triclinic IrFe₃Ca₂Ge₄ (space group P1), (001) surface plane by r²SCAN → surface energy per unit area 1.1 J m⁻²
monoclinic MoFeBiSbO₇ (space group Cc), (021) surface plane by r2SCAN+rVV10 (remark: perhaps lowered by a distortion) → surface energy per unit area 0.7 J m⁻²
LiHfPtAl (space group F-43m), (310) surface by r²SCAN → surface energy per unit area 1.4 J m⁻²
hexagonal Co₃MnSc₂ (space group P6₃/mmc), (20-21) surface plane by r2SCAN+rVV10 → surface energy per unit area 2.3 J m⁻²
triclinic NiCoThLa₁₀Sb₁₁ (space group P1), (110) surface plane by r²SCAN → surface energy per unit area 0.8 J m⁻²
C14 Fe₂Hf, (11-20) surface plane by r²SCAN → surface energy per unit area 2.7 J m⁻²
BaLa3Y2ScHfO12 (space group P1), (-112) surface by r²SCAN → surface energy per unit area 1.2 J m⁻²
Y2Co3Ru (space group R-3m), (10-17) surface by r²SCAN → surface energy per unit area 1.7 J m⁻²
orthorhombic Al₂SiO₅ (space group Cmc2₁), (100) surface plane by r²SCAN → surface energy per unit area 1.5 J m⁻²
orthorhombic TiInPbS₄ (space group Pnma), (111) surface plane by r²SCAN → surface energy per unit area 0.4 J m⁻²
tetragonal MnNb₂ (space group I4/mmm), (213) surface plane, spin-restricted by r²SCAN → surface energy per unit area 2.8 J m⁻²
hexagonal Fe₆Mn (space group P-6m2), (11-20) surface plane by r²SCAN → surface energy per unit area 2.0 J m⁻²
tetragonal GaHgMn₂ (space group P4/mmm), (110) surface plane by r²SCAN → surface energy per unit area 1.0 J m⁻²
MgPdTe (space group F-43m), (100) surface, another cut by r2SCAN+rVV10 → surface energy per unit area 0.9 J m⁻²
trigonal PtCo₂ (space group P-3m1), (10-12) surface plane by r²SCAN → surface energy per unit area 1.8 J m⁻²
trigonal H₂Si₂O₃ (space group P321), (0001) surface plane by r²SCAN → surface energy per unit area 0.0 J m⁻²
rhombohedral perovskite AlBiO₃, (10-14) surface plane by r²SCAN → surface energy per unit area 1.2 J m⁻²
LiFeCr4S8 (space group P-1), (001) surface by r²SCAN → surface energy per unit area 0.5 J m⁻²
rhombohedral TcW₄ (space group R-3m), (01-12) surface plane by r²SCAN → surface energy per unit area 3.6 J m⁻²
orthorhombic Cu₂SiS₃ (space group Cmc2₁), (310) surface plane by r²SCAN → surface energy per unit area 0.4 J m⁻²
Zr4CoPd4Sn4 (space group P-43m), (100) surface by r2SCAN+rVV10 → surface energy per unit area 1.8 J m⁻²
monoclinic Fe₈Zn₃CaO₁₆ (space group C2), (010) surface plane by r2SCAN+U → surface energy per unit area 1.1 J m⁻²
orthorhombic CuNiV₂Si₂ (space group Pmn2₁), (001) surface plane by r²SCAN → surface energy per unit area 2.3 J m⁻²
orthorhombic AlFe₂₄Ti₆Si₁₇ (space group Immm), (031) surface plane, spin-restricted by r²SCAN → surface energy per unit area 3.0 J m⁻²
YMn4C4 (space group I4/m), (310) surface by r²SCAN → surface energy per unit area 2.0 J m⁻²
tetragonal ordered Sr₀.₈Ca₀.₂FeO₃ (space group P4/m), (130) surface plane by r²SCAN → surface energy per unit area 1.2 J m⁻²
Y4MgFe (space group F-43m), (100) surface by r²SCAN → surface energy per unit area 1.1 J m⁻²
KCoO2 (space group I-42d), (101) surface by r²SCAN → surface energy per unit area 0.6 J m⁻²
scheelite-type VScO₄ (space group I4₁/a), (001) surface plane by r²SCAN → surface energy per unit area 0.7 J m⁻²
tetragonal Ga₅Cu₃Mn₈ (space group P4/mmm), (001) surface plane by r²SCAN → surface energy per unit area 1.7 J m⁻²
trigonal RbAlSe₂O₈ (space group P-3), (11-22) surface plane by r²SCAN → surface energy per unit area 0.5 J m⁻²
rhombohedral IrFe₃O₆ (space group R-3), (11-20) surface plane by r²SCAN → surface energy per unit area 1.2 J m⁻²